Calculated properties

As measured, Na3Li(SO4)2·6H2O (R3c) has a = 8.44, c = 30.19 Å. r²SCANh gives Na3Li(SO4)2·6H2O (space group R3c) a cell parameter a of 8.360 Å and a c-axis length of 29.971 Å.